formula  space group  functional  remark  formation energy [eV/atom]
BeCdHgS3  Cm  DFT (r2SCAN)  -  -0.71
CsBrF2  P6_3/mmc  BLYP  doubtful: it relaxed to a cell whose proportions differ from the given one's by over 8%  -2.02
Zr3PdZn2  P4/mmm  DFT (PBEsol)  -  -0.39
TaW6  R-3m  hybrid DFT (HSE06)  -  -0.07
ScAuSe2  P-3m1  DFT (r2SCAN)  -  -1.05
Zn4Sb2IBr  I-4  DFT (PBEsol)  -  -0.25
Rb5NaH6  P-62m  DFT (r2SCAN)  -  -0.21
ZnSnBi2  I-42d  BEEF-vdW  doubtful: it includes the strain energy of another functional's geometry  0.08
NaLi3Cl2I2  C2  DFT (PBEsol)  -  -1.59
ScZrNi2  P4/mmm  r²SCAN+rVV10  -  -0.41
Ga5P2Sb3  Imm2  DFT (PBEsol)  -  -0.19
W2NbRu2Cu  P4mm  WC  doubtful: it includes the strain energy of another functional's geometry  0.11